Computed values

Task: estimate the the study of a defect (r²SCAN, against HSE06's band edges) result for interstitial O in γ-magnesium orthogermanate.
Answer: defect formation energy at mid-gap under the most favorable growth conditions 3.99 eV and midgap interstitial formation energy E_form relative to the elemental phase 2.89 eV

Task: estimate the the study of a defect (r²SCAN, against HSE06's band edges) result for Ni on Al's site in Al2HfO5 (Cmcm).
Answer: defect formation energy at mid-gap under the most favorable growth conditions -0.42 eV

Task: estimate the the study of a defect (r²SCAN+rVV10, against HSE06's band edges) result for interstitial Ag in Sb2AsS2 (C2/m).
Answer: defect formation energy at mid-gap under the most favorable growth conditions 1.09 eV and midgap interstitial formation energy E_form relative to the elemental phase 1.09 eV

Task: estimate the the study of a defect (r²SCAN+rVV10, against HSE06's band edges) result for V on Ga's site in Ga4SnSb2Se (I-42m).
Answer: defect formation energy at mid-gap under the most favorable growth conditions 2.21 eV

Q: What does the study of a defect (r²SCAN, against HSE06's band edges) give for Fe incorporated on the Sn sublattice in Mg2SnGeP4 (I-4, #82)?
A: The defect formation energy at mid-gap under the most favorable growth conditions is 2.09 eV and the E_form (lowest-energy defect site, midgap E_F, growth conditions favouring the defect) is 2.09 eV.

Q: What does the study of a defect (r²SCAN, against HSE06's band edges) give for Pd incorporated on the Ag sublattice in chalcopyrite silver indium sulfide?
A: The defect formation energy at mid-gap under the most favorable growth conditions is 1.12 eV.

Task: estimate the the study of a defect (r²SCAN, against HSE06's band edges) result for Tc on Bi's site in Bi24V2O41 (P222).
Answer: defect formation energy at mid-gap under the most favorable growth conditions 0.10 eV

Task: estimate the the study of a defect (r²SCAN, against HSE06's band edges) result for a vacancy on the Be sublattice in BeSiAsP (Cc, #9).
Answer: defect formation energy at mid-gap under the most favorable growth conditions 2.19 eV

Task: estimate the the study of a defect (r²SCAN, against HSE06's band edges, with one trapped carrier's self-interaction removed) result for Mg incorporated on the Al sublattice in potassium aluminate (Pbca, #61).
Answer: defect formation energy at mid-gap under the most favorable growth conditions 0.23 eV

Q: What does the study of a defect (r²SCAN, against HSE06's band edges) give for Cu incorporated on the Sc sublattice in Sc2Ti2O7 (C2/m, #12)?
A: The defect formation energy at mid-gap under the most favorable growth conditions is 1.16 eV.

Q: What does the study of a defect (r²SCAN+rVV10, against HSE06's band edges) give for Si incorporated on the As sublattice in realgar (tetraarsenic tetrasulfide) (P21/c, #14)?
A: The defect formation energy at mid-gap under the most favorable growth conditions is 1.95 eV.

Task: estimate the the study of a defect (r²SCAN, against HSE06's band edges) result for Ge on Cu's site in Cu2HgIn2S5 (Cm).
Answer: defect formation energy at mid-gap under the most favorable growth conditions 1.61 eV

Task: estimate the the study of a defect (r²SCAN+rVV10, against HSE06's band edges) result for Hf on Nb's site in NbSe2Cl2 (P-1).
Answer: defect formation energy at mid-gap under the most favorable growth conditions 0.80 eV

Q: What does the study of a defect (r²SCAN, against HSE06's band edges) give for Ga incorporated on the Si sublattice in Zn2SnSiP4 (I-4, #82)?
A: The defect formation energy at mid-gap under the most favorable growth conditions is 0.01 eV and the E_form (lowest-energy defect site, midgap E_F, growth conditions favouring the defect) is 0.01 eV.

Q: What does the study of a defect (r²SCAN+rVV10, against HSE06's band edges) give for the K interstitial in Sc2TeS2 (Immm, #71)?
A: The defect formation energy at mid-gap under the most favorable growth conditions is 0.40 eV and the midgap interstitial formation energy E_form relative to the elemental phase is -1.67 eV.

Task: estimate the the study of a defect (r²SCAN+rVV10, against HSE06's band edges) result for Ni incorporated on the As sublattice in BiAsTe3 (P21/m, #11).
Answer: defect formation energy at mid-gap under the most favorable growth conditions 0.78 eV and E_form (lowest-energy defect site, midgap E_F, growth conditions favouring the defect) 0.78 eV